compound  symmetry  system  method  result
Pb3SnSe4  C2/m  -  HSE06  average distance from Se to its 6 nearest neighbors 3.067 Å
orthorhombic Sc₃BiSeS  Pmmn  2 + 2 superlattice  r2SCAN  average distance from Se to its 6 nearest neighbors 2.817 Å
monoclinic MgCdTeSe  Cm  2 + 2 superlattice  r2SCAN  average distance from Se to its 6 nearest neighbors 2.843 Å; average distance from Te to its 6 nearest neighbors 2.988 Å
monoclinic Pb₃SnSe₂Te₂  Cm  -  r2SCAN  average distance from Se to its 6 nearest neighbors 3.118 Å
Zr2TeSe  Pmc21  1 + 1 superlattice  r2SCAN  average distance from Se to its 6 nearest neighbors 2.888 Å